Computed values

HfZrO4 in Pc, scandium–tantalum defect pair (Sc_Hf–Ta_Hf), ordered alloy / HSE (remark: some electrons of Sc_Hf–Ta_Hf(-5) may be the host's own; some electrons of Ta_Hf(-4) may be the host's own) / E_bind (EF at the CBM, > 0 is attractive): -0.38 eV
ErZn2 in Imma, (101) surface, ending in 2 Zn over Er / r²SCAN / E_vac − EF: 4.55 eV
ScAlCO in R-3m, (10-11) surface, half a plane of Sc termination above O, from the bulk band edges / HSE / electron affinity (EA): 1.89 eV
NbPd3Zn2 in P4/mmm, (001) surface, half a plane of Pd termination above Zn, Pd and Nb / r²SCAN / surface energy per unit area: 1.74 J/m²
Mg3ZnO4 in P-43m, lithium-for-zinc substitution (Li_Zn) / r2SCAN with HSE06 band edges (remark: further charges may be stable) / (0/−) CTL above the VBM: 1.80 eV / (0/−) CTL below the CBM: 2.65 eV
Ba3ZnON2 in P4/mmm, (110) surface, ending in Ba3ZnON2 over Ba3ZnON2 / r²SCAN / position of filled surface states above the valence band edge: 0.24 eV / isotropic surface stress f (tensile positive): 0.9 N/m
K2Cd(SeO3)2 in R-3m, cadmium on the potassium site (Cd_K) / r2SCAN with HSE06 band edges / zero-phonon line for hole capture in charge state 0: 3.13 eV / Franck–Condon shift for hole capture at charge 0: 1.13 eV / average phonon energy for hole capture in charge state 0: 38 meV / classical NMP hole-capture barrier (initial charge state 0): 0.89 eV / emission peak energy for radiative hole capture in charge state 0: 2.00 eV / FWHM at 300 K of the luminescence from hole capture by a centre of charge 0: 0.62 eV
Sr2PbO4 in Pbam, (101) surface, O termination above O, from the bulk band edges / r²SCAN / valence band maximum below the vacuum level: 4.81 eV
Sr3ZnPtO6 in R-3c, (01-12) surface, O termination above SrZn, from the bulk band edges / r²SCAN / valence band maximum below the vacuum level: 4.90 eV
Al2GeO4F2 in Pnma, Al vacancy / r2SCAN with HSE06 band edges / PL band width W(300 K) for electron capture by the -2 state: 0.77 eV
lithiowodginite (LiTa3O8), nitrogen-for-oxygen substitution (N_O), on the 8f position with (x, y, z) = (0.12, 0.2, 0.6) / r2SCAN with HSE06 band edges / number of unpaired spins in charge state +3: 0.00 / number of unpaired spins in charge state +2: 1 / number of unpaired spins in charge state +1: 0.00 / number of unpaired spins in charge state -1: 0.00
CdBeS2 in Pna21, lithium-for-beryllium substitution (Li_Be) / r2SCAN with HSE06 band edges / zero-phonon line for electron capture in charge state 0: 2.93 eV / dFC (electron capture, initial charge state 0): 0.61 eV / average phonon energy for electron capture in charge state 0: 41 meV / lower-bound estimate of the Huang–Rhys parameter S for electron trapping in charge state 0: 14.9 / classical electron capture barrier for charge state 0: 2.22 eV / Eem (radiative e⁻ capture, initial charge 0): 2.33 eV
KSi2P3 in C2/c, carbon-for-phosphorus substitution (C_P), on the 8f position with (x, y, z) = (0.15, 0.32, 0.82) / HSE (remark: further charges may be stable) / (0/−) CTL above the VBM: 0.69 eV / (0/−) CTL below the CBM: 0.99 eV
KDy(CO3)2 in C2/c, (110) surface, O termination above K, from the bulk band edges / r²SCAN (remark: 4f levels left out) / valence band maximum below the vacuum level: 7.10 eV
Y2Cr2Si2C in C2/m, (20-1) surface, half a plane of C termination above Y / r²SCAN / E_vac − EF: 3.04 eV
Ba5SrO6 in C2/m, interstitial barium (Ba_i) / r2SCAN with HSE06 band edges (remark: further charges may be stable) / (+/0) CTL above the VBM: 3.48 eV / (+/0) CTL below the CBM: 0.00 eV